DFT results

Q: What does LDA give for Ag$_{2}$GaBO$_{4}$ [I$\bar{4}$, tetragonal]?
A: The volume is 10.8 Å³ per atom.

Q: What does HSE give for intermetallic Pd$_{2}$AuGaSn [P3m1, trigonal] (remark: doubtful: it includes the strain energy of another functional's geometry)?
A: The formation energy is -0.45 eV per atom.

Task: estimate the SOGGA11 result for SbScO$_{3}$ [R3m, rhombohedral].
Answer: shear modulus (Hill average) 14.31 GPa, Young's modulus (Hill average) 39.44 GPa, highest zone-centre vibration of the computed cell 691.2 cm⁻¹, Poisson's ratio (Hill average) 0.378, longitudinal speed of sound in a polycrystal 4.046 km/s and transverse speed of sound in a polycrystal 1.794 km/s

Q: What does optB88-vdW give for Sr$_{3}$GaO (strontium gallium oxide) [Pm$\bar{3}$m, cubic]?
A: The formation energy is -1.42 eV per atom.

Task: estimate the MACE-MPA-0 (machine-learned potential) result for CaVNiAs2 [I-4m2].
Answer: lowest optical phonon at the zone centre (negative if imaginary) 83.81 cm⁻¹

Q: What does MACE-MPA-0+D3(BJ) (machine-learned potential) give for In2AlBAs4 [Amm2] (+1.5% biaxial strain in the (001) plane) (remark: without LO-TO splitting)?
A: The highest zone-center phonon frequency is 395 cm⁻¹.

Q: What does PET-OMat-S (machine-learned potential) give for intermetallic Zr$_{2}$NbIr$_{2}$ [Immm, orthorhombic]?
A: The formation energy is -0.63 eV per atom.

Q: What does CHGNet 0.3.0 (machine-learned potential) give for Ti$_{4}$Ni$_{4}$In$_{2}$BiSb [I$\bar{4}$, tetragonal] (-1% biaxial strain in the (001) plane)?
A: The volume is 17.7 Å³ per atom.